Calculated properties

[PBE] AlRuTi2 (P4/mmm): calculated band gap = 0.00 eV
[PET-OMAD-S (machine-learned potential)] C2NbTa (C2/c): volume = 11.0 Å³/atom